## triclinic FeO3V (space group P-1, triclinic)
r²SCAN+U results
density: 4.95 g cm⁻³

## tetragonal Be4GeN4 (space group P4_2/nmc, tetragonal)
r2SCAN results
density: 3.85 g cm⁻³
energy relative to competing phases: 63 meV atom⁻¹
cohesive energy per atom: 5.20 eV atom⁻¹

## monoclinic As8Co3Ni (space group Cm, monoclinic)
r2SCAN results
density: 7.42 g cm⁻³
energy relative to competing phases: 14 meV atom⁻¹
cohesive energy per atom: 3.74 eV atom⁻¹
total DOS at the Fermi energy: 0.19 per eV per atom

## Fe3Sb (space group Pm-3n)
r2SCAN results
density: 8.58 g cm⁻³
energy relative to competing phases: 114 meV atom⁻¹
cohesive energy per atom: 4.02 eV atom⁻¹
total DOS at the Fermi energy: 0.62 per eV per atom

## orthorhombic PdSbY (space group Pnma, orthorhombic)
r²SCAN+rVV10 results
density: 8.04 g cm⁻³
energy relative to competing phases: 69 meV atom⁻¹
cohesive energy per atom: 5.03 eV atom⁻¹
total DOS at the Fermi energy: 0.07 per eV per atom

## monoclinic MoNb4O13 (space group Pm, monoclinic)
r2SCAN results
density: 4.43 g cm⁻³
cohesive energy per atom: 6.49 eV atom⁻¹

## tetragonal Al2BiTe4 (space group P-4n2, tetragonal)
r²SCAN+rVV10 results
density: 5.21 g cm⁻³
energy relative to competing phases: 154 meV atom⁻¹
cohesive energy per atom: 3.18 eV atom⁻¹

## monoclinic BiIr3Sn2TaVZr (space group Cm, monoclinic)
r2SCAN results
density: 12.28 g cm⁻³
energy relative to competing phases: 52 meV atom⁻¹
cohesive energy per atom: 5.96 eV atom⁻¹

## tetragonal La2O2Te (space group I4/mmm, tetragonal)
r2SCAN results
density: 6.47 g cm⁻³
energy relative to competing phases: -219 meV atom⁻¹
cohesive energy per atom: 6.46 eV atom⁻¹

## orthorhombic In3Pd (space group Cmcm, orthorhombic)
r2SCAN results
density: 8.63 g cm⁻³
energy relative to competing phases: 47 meV atom⁻¹
cohesive energy per atom: 3.16 eV atom⁻¹
total DOS at the Fermi energy: 0.29 per eV per atom

## vaterite-type BDyO3 (space group C2/c, monoclinic)
r2SCAN results
density: 6.77 g cm⁻³
energy relative to competing phases: -73 meV atom⁻¹
measured: BDyO3 (χ-BDyO3 (triclinic), P-1): density = 7.113 g/cm³ (polymorph made under high pressure)

## Cs2SnSe2S (space group C2/m)
r²SCAN+rVV10 results
density: 4.15 g cm⁻³
energy relative to competing phases: 0 meV atom⁻¹
cohesive energy per atom: 3.38 eV atom⁻¹

## rhombohedral BiO6Y3 (space group R-3, rhombohedral)
r²SCAN+rVV10 results
density: 6.16 g cm⁻³
energy relative to competing phases: 90 meV atom⁻¹
cohesive energy per atom: 6.46 eV atom⁻¹

## triclinic BeCa15O48Se15Zr (space group P1, triclinic)
r²SCANh results
density: 3.97 g cm⁻³

## cubic Al6As4MgSe4 (space group F-43m, cubic)
r²SCAN+rVV10 results
density: 3.70 g cm⁻³
energy relative to competing phases: 92 meV atom⁻¹
cohesive energy per atom: 3.93 eV atom⁻¹

## orthorhombic GaLiMg2Te4 (space group Pmn2_1, orthorhombic)
r²SCAN+rVV10 results
density: 4.17 g cm⁻³
energy relative to competing phases: 10 meV atom⁻¹
cohesive energy per atom: 3.15 eV atom⁻¹